Simulation summary

We ran r2SCAN+D3(BJ) on monoclinic Sc6Sb3AsSe2(010) in C2/m, #12 (film thickness 5.9 Å) and found that its work function is 3.80 eV.
We ran r2SCAN on a (001) thin film of RuY3Ba (~13 Å thick, indexed on the ordered crystal's axes, outermost Ba replaced by La) and found that its work function is 3.09 eV.